CNH2(ads) on Ni2Al3(10-11) with Al termination was studied in rev-vdW-DF2, where its shortest C–Al bond length between adsorbate and surface equals 2.02 Å, its shortest N–Al bond length between adsorbate and surface equals 2.05 Å, its intramolecular C–N bond length of the adsorbed species equals 1.52 Å and its intramolecular N–H bond length of the adsorbed species equals 1.03 Å.